Computed values

r²SCAN+rVV10 predicts that the (0001) surface of HgNb2S4 in R-3m has an E_surf of 0.2 J/m^2.
r²SCAN+rVV10 gives the (103) surface of NbIrPt6B in P4/mcc an E_surf of 2.0 J/m^2.
r2SCAN predicts that the Co15 Fe8 Ti8(110) surface in F4̄3m, No. 216 has an E_surf of 2.4 J/m^2.
r²SCAN+U gives the Ca1 Fe1 Mo1 O24 P6 Sb2(101̄4) surface in R3, No. 146 (remark: may be polar) an E_surf of 0.8 J/m^2.
r2SCAN predicts that the Ge3 Lu4(332) surface in I4̄3d, No. 220 has an E_surf of 1.5 J/m^2.
r2SCAN gives the Ga1 Pd6 Sb1(111) surface in P4/mmm, No. 123 an E_surf of 1.4 J/m^2.
r2SCAN gives the Ba6 Ca2 O18 Se3 Zn1(0001) surface in P3̄m1, No. 164 an E_surf of 0.8 J/m^2.
r²SCAN+rVV10 predicts that the (21-31) surface of Ba2La3Pd9P7 in P-6 has an E_surf of 1.1 J/m^2.
r2SCAN predicts that the Ga1 Ta1 Te2(101̄1) surface in P6̄m2, No. 187 has an E_surf of 0.1 J/m^2.
r2SCAN predicts that the (131) surface of Ti3ZnO in Cmcm has an E_surf of 2.0 J/m^2.
r2SCAN predicts that the (201) surface of CaPd4Al in Cmmm has an E_surf of 1.4 J/m^2.
r2SCAN gives the (221) surface of CoNi2PtSi8 in P4/mmm (no spin) an E_surf of 1.3 J/m^2.
r2SCAN gives the Ga1 Sn1 Y2(101̄) surface in P2₁/m, No. 11 an E_surf of 0.9 J/m^2.
r2SCAN predicts that the N1 O39 Pb8 Tc1 Ti15(100) surface in Pm, No. 6 has an E_surf of 0.5 J/m^2.
r²SCAN+rVV10 gives the La1 O6 Ra1 Ti2(110) surface in Pm3̄m, No. 221 an E_surf of 1.6 J/m^2.
r2SCAN predicts that the Co1 Nb5(100) surface in Cmmm, No. 65 (spin polarization neglected) has an E_surf of 2.2 J/m^2.
r2SCAN predicts that the Li2 Pb1 Te2(011̄3) surface in P3̄m1, No. 164 has an E_surf of 0.3 J/m^2.
r²SCAN+rVV10 predicts that the (10-1) surface of Cs7Zn12InSe16 in P1 has an E_surf of 0.4 J/m^2.
r2SCAN gives the Rh2 Sn1 Ti1(111) surface in I4/mmm, No. 139 an E_surf of 1.8 J/m^2.
r2SCAN gives the Be2 Cu2 Ni1(107) surface in I4/mmm, No. 139 (spin polarization neglected) an E_surf of 2.2 J/m^2.
r²SCAN+rVV10 predicts that the Al4 In1 Sb5(100) surface in Imm2, No. 44 has an E_surf of 0.7 J/m^2.
r2SCAN predicts that the Bi1 Cu1 O40 Pb6 Ti16(110) surface in P1, No. 1 has an E_surf of 0.6 J/m^2.
r2SCAN gives the As4 Cd1 Mg1(101) surface in F222, No. 22 an E_surf of 0.6 J/m^2.
r2SCAN gives the (111) surface of Mg3HfSn4I18 in C2 an E_surf of 0.1 J/m^2.
r²SCAN+D4 gives the Nd(NH₂SO₃)₃·2H₂O(101̄) surface in P1̄, No. 2 (remark: perhaps lowered by a distortion) an E_surf of 0.3 J/m^2.
r2SCAN gives the Ca1 Ge2 Rh3(121) surface in Imma, No. 74 an E_surf of 1.6 J/m^2.
PBEsol predicts that the Al1 Re3 Ta7 Ti4 W1(210) surface in Fm3̄m, No. 225 has an E_surf of 2.7 J/m^2.
r2SCAN gives the η-carbide-type Ti₄Ir₂O(110) surface an E_surf of 2.3 J/m^2.
r2SCAN gives the La1 O4 Sr1(001) surface in Cm, No. 8 (remark: may be polar) an E_surf of 0.5 J/m^2.
r2SCAN gives the Cu2 Si1 Te4 Zn1(230) surface in Pc, No. 7 an E_surf of 0.3 J/m^2.
r²SCAN+rVV10 predicts that the Cu1 In1 S1 Te1(110) surface in Cc, No. 9 has an E_surf of 0.5 J/m^2.
r2SCAN predicts that the Ca3 Pt2(221) surface in P4/mbm, No. 127 has an E_surf of 0.9 J/m^2.